Simulation summary

## CoRuTiGe (space group No. 216)
PET-OMat-S (machine-learned potential) results
formation enthalpy: -0.52 eV atom⁻¹

## Cu3Sn (space group Pm-3m)
HSE06 results
remark: doubtful: it includes the strain energy of another functional's geometry
formation enthalpy: -0.01 eV atom⁻¹
experiment: Cu3Sn (ε): formation enthalpy -0.081 eV/atom (298 K)

## CaSrSe3S (space group No. 39)
r2SCAN results
formation enthalpy: -1.53 eV atom⁻¹

## CdCaBaSb2 (space group No. 36)
HSE06 results
formation enthalpy: -1.02 eV atom⁻¹

## Sc8As4SbPSe2 (space group C2/m)
PBEsol results
formation enthalpy: -1.46 eV atom⁻¹

## Ga3NiRuCo (space group No. 139)
TM results
remark: doubtful: it includes the strain energy of another functional's geometry
formation enthalpy: -0.42 eV atom⁻¹

## Sc3Ru2Ga (space group P4/mmm)
r2SCAN results
formation enthalpy: -0.69 eV atom⁻¹

## Cu4Pt6WMo (space group No. 139)
SevenNet-0 (machine-learned potential) results
formation enthalpy: -0.25 eV atom⁻¹

## Zn2Rh3Mo (space group No. 123)
PBEsol results
formation enthalpy: -0.33 eV atom⁻¹

## Ru2LaGe2 (space group No. 139)
r2SCAN+SOC results
formation enthalpy: -0.74 eV atom⁻¹

## NiV8 (space group No. 139)
MACE-MPA-0 (machine-learned potential) results
formation enthalpy: -0.05 eV atom⁻¹

## Y3ScPd8Cu4 (space group Immm)
SevenNet-l3i5 (machine-learned potential) results
formation enthalpy: -0.65 eV atom⁻¹